MS2 gives NiCo2Sn2 (P-6m2) (remark: not the ground state) an average DOS within approximately ±0.2 eV of the Fermi level of 0.557 states/eV per atom, a spin polarization near EF of -30.80 % and a largest local magnetic moment (spin contribution) of 1.412 μB. HSE06+D3(BJ) predicts that Sn2PtS3Se3 (P3m1) (-2.4% uniaxial strain along [0001]) has a computed Eg^dir of 1.951 eV, a ΔE vs. the undeformed cell of 1.441 meV atom⁻¹ and a uniaxial tensile stress (negative in compression) of -0.847 GPa. DD-r²SCANH gives ordered Hf0.75Ti0.25RhBi (P-43m) a computed electronic band gap of 1.12 eV. DFT-r2SCAN predicts that BeHg7SSe7 (P3m1) has a formation energy from the elements of -0.27 eV atom⁻¹.